InNbO4 (space group P2/c), Sr substituting for Nb, 1 in 4 / AM05 / total spin magnetic moment of the cell 3 μ_B / largest local magnetic moment (spin contribution) 0.536 μ_B
wolframite-type gallium tantalate, Pt(Ga), site fraction 1/4 / LDA (remark: doubtful: the moment doesn't fit the electron count, so bands are partly filled on this k-mesh) / total spin magnetic moment of the cell 0.627 μ_B / largest local magnetic moment (spin contribution) 0.325 μ_B